Calculated properties

Calculations on ordered Mg$_{0.25}$Cd$_{0.5}$Zn$_{0.25}$Te$_{0.75}$S$_{0.25}$ in Cm, #8 with HSE06 yield a mean distance from Te to its 4 nearest neighbours of 2.770 Å and a mean distance from S to its 4 nearest neighbours of 2.535 Å.
With r²SCAN, we obtain for Sc$_4$SbTe$_4$ in C2/m, #12 a mean distance from Te to its 4 nearest neighbours of 2.936 Å.
With HSE06, we obtain for Zn$_3$STe$_2$ in Cc, #9 a mean distance from Te to its 4 nearest neighbours of 2.650 Å.
Calculations on ordered Cd$_{0.4}$Hg$_{0.6}$Se$_{0.4}$Te$_{0.2}$S$_{0.4}$ in Pm, #6 with PBEsol yield a mean distance from Te to its 4 nearest neighbours of 2.780 Å and a mean distance from S to its 4 nearest neighbours of 2.570 Å.
With r²SCAN, we obtain for MgHgTeSe in Pm a mean distance from Te to its 4 nearest neighbours of 2.793 Å and a mean distance from Se to its 4 nearest neighbours of 2.662 Å.
With PBEsol, we obtain for ordered Ag$_2$HgGeTe$_{0.5}$S$_{1.5}$Se$_2$ in P1, #1 a mean distance from Te to its 4 nearest neighbours of 2.694 Å.
Calculations on ordered Zn$_{0.75}$Hg$_{0.25}$S$_{0.75}$Te$_{0.125}$Se$_{0.125}$ in Imm2, #44 with HSE06 yield a mean distance from Te to its 4 nearest neighbours of 2.596 Å.
With PBEsol, we obtain for ordered Ir$_2$Te$_{0.75}$S$_{2.25}$ in P1, #1 a mean distance from Te to its 4 nearest neighbours of 2.550 Å.
Calculations on HgZnSTe in Cm with HSE06 yield a mean distance from Te to its 4 nearest neighbours of 2.724 Å.
With r²SCAN, we obtain for ordered BeHg$_{0.5}$Zn$_{0.5}$TeSe in Cm, #8 a mean distance from Te to its 4 nearest neighbours of 2.589 Å and a mean distance from Se to its 4 nearest neighbours of 2.447 Å.
With r²SCAN, we obtain for Pd$_3$Te$_2$Se$_2$ in Cm, #8 a mean distance from Te to its 4 nearest neighbours of 2.709 Å and a mean distance from Se to its 4 nearest neighbours of 2.651 Å.
With HSE06, we obtain for Cd$_2$Zn$_4$S$_2$Te$_3$Se in C2, #5 a mean distance from Te to its 4 nearest neighbours of 2.739 Å and a mean distance from Se to its 4 nearest neighbours of 2.608 Å.
With r²SCAN, we obtain for ordered Cu$_2$GeTe$_{1.5}$Se$_{1.5}$ in P1, #1 a mean distance from Te to its 4 nearest neighbours of 2.602 Å.